First-principles data

| Compound | Space group | Functional | Remark | Energy of mixing from Ga2S2Te and Ga2S2Se in the R-3m structure [meV/atom] |
|---|---|---|---|---|
| Ga6S6Te2Se | C2/m | r2SCAN+D3(BJ) | doubtful: it includes the strain energy of another functional's geometry | 12.31 |